At the r2SCAN+rVV10 level, the ligand transfer F* + AlCl2(CH3) → Cl* + AlFCl(CH3), which hands Cl to a top Sc atom (originally bonded to 5 F) on fivefold site of ScF$_{3}$(100) (surface unit cell of 1.62 nm²) shows an equilibrium length of the newly formed Cl-Sc bond in the optimized product structure of 2.66 Å.